| formula | symmetry | system | method | remark | result |
|---|---|---|---|---|---|
| SnGeSi6 | P-42m | neutral Sn_Ge center, 32-atom cell, from the pure elements | PW91 | doubtful: it includes the strain energy of another functional's geometry | E_f 0.46 eV |
| Ag3Cd3Sn2 | Pmm2 | Ga_Sn center (12-fold site), 12.5% Ga | PBE+D3 | - | electronic density of states near the Fermi level (within about 0.4 eV) 0.311 states/eV per atom |
| SrTiTe3 | P63/mmc | - | DFT-r2SCAN | - | calculated electronic band gap 0.00 eV |
| ZrPbO4 | I41/amd | - | DFT-PBEsol | - | V/N 13.7 Å³/atom |
| NbMoC2 | P-3m1 | Ta_Nb center, 11.1% Ta | DFT-PBEsol | - | electronic density of states near the Fermi level (within about 0.4 eV) 0.582 states/eV per atom |
| monoclinic indium orthotantalate | - | (010) slab, 11.6 Å film | DFT-r2SCAN | - | ⟨dNN⟩ 1.948 angstrom; height difference between the highest and lowest nuclei in the film 10.21 angstrom; shortest interatomic distance 1.876 angstrom |
| SnSi4C2Ge3 | Cm | Bi_Ge center (site 3 of 3), 1 in 9 | DFT (LDA) | - | electronic density of states near the Fermi level (within about 0.4 eV) 0.102 states/eV per atom |
| Cs2SnBr2I4 | I4/mmm | - | DFT-PBE | - | a-axis lattice constant 8.374 angstrom; lattice constant c 11.78 angstrom; density 4.230 g cm⁻³; ⟨dNN⟩ 3.110 angstrom; shortest interatomic distance 2.682 angstrom |
| NiHfO3 | R-3 | neutral Hf vacancy, 40-atom cell, from the pure elements | DFT-r2SCAN | doubtful: it includes the strain energy of another functional's geometry | E_f 12.42 eV |
| GaAlP2 | Cm | Zn_Ga center (site 2 of 2), 25% Zn | DFT-PBE | - | a-axis lattice constant 14.45 angstrom; unit cell dimension b 3.880 angstrom; lattice constant c 6.700 angstrom; avg. dopant–NN distance (4 neighbors) 2.375 angstrom; relative variation of the volume per atom -0.333 % |
| LiOH | P4/nmm | Pb substituting for Li, under -1% of biaxial strain in the (001) plane, 1 in 8 | PBE+D3(BJ) | - | a-axis lattice constant 3.471 angstrom; lattice constant c 4.373 angstrom; avg. dopant–NN distance (4 neighbors) 2.336 angstrom; relative variation of the volume per atom 6.481 % |
| Cu3AsS4 | Pmn21 | Se_S center (site 2 of 3), 1 in 16 | DFT-PBE | - | a-axis lattice constant 7.506 angstrom; unit cell dimension b 6.526 angstrom; lattice constant c 6.222 angstrom; avg. dopant–NN distance (4 neighbors) 2.428 angstrom; relative variation of the volume per atom 1.086 % |
| P-gold monobromide | - | - | r2SCAN+D3(BJ) | - | average electron effective mass 0.71 m0 |
| Sr2ScNbO6 | P4/mmm | - | DFT-PBE | - | calculated electronic band gap 0.87 eV |
| Si4CGe3 | R3m | Al substituting for Si (site 1 of 4), 25% Al | DFT-r2SCAN | - | a-axis lattice constant 3.672 angstrom; lattice constant c 38.38 angstrom; avg. dopant–NN distance (4 neighbors) 2.452 angstrom; relative variation of the volume per atom 1.000 % |
| RuPtRh2Ni2 | C2/m | - | DFT-PBEsol | - | electronic density of states near the Fermi level (within about 0.4 eV) 1.576 states/eV per atom; energy relative to the composition-weighted average of RuRh3Ni2 and RuPt3Ni2 in their C2/m forms -6.881 meV per atom |
| BaMg2N2 | P2/m | (110) slab, 8.0 Å film | DFT-PBE | - | electronic density of states near the Fermi level (within about 0.2 eV) 0.187 states/eV per atom |
| AlSe (aluminium monoselenide) | P-6m2 | P_Se center (site 2 of 2), 1 in 16 | r2SCAN+rVV10 | doubtful: it includes the strain energy of another functional's geometry | energy of substitution 1.73 eV |
| ZrTiSi2 | Pmn21 | (110) slab, 9.7 Å film | DFT (LDA) | - | electronic density of states near the Fermi level (within about 0.2 eV) 0.555 states/eV per atom |
| BiSb3Te6 | - | Pb substituting for Sb (site 1 of 3) in a sheet, 1 in 6 | DFT-PBEsol | - | calculated largest energy gap near the Fermi level 0.706 eV; calculated HOMO-LUMO gap 0.000 eV |
| Si2GeSn | R3m | (11-20) surface, 8.2 Å film, hydrogen-capped | DFT-r2SCAN | doubtful: it includes the strain energy of another functional's geometry | E_surf with the bulk solid and H2 molecules as reference states 0.198 J/m^2 |
| NaLuO2 | I41/amd | (001) slab, 7.5 Å film | DFT-PBE | - | CBM depth below vacuum 1.49 eV |
| In3GaTe2Se2 | C2 | (100) slab, 12.2 Å film | DFT (LDA) | doubtful: it includes the strain energy of another functional's geometry | surface energy 0.19 J/m^2 |
| Zn2Al5 | C2/m | In substituting for Zn, under +1.5% of biaxial strain in the (001) plane ({311} on the underlying cubic axes), 1 in 10 | PET-OMAD-S (machine-learned potential) | - | energy of substitution 0.31 eV |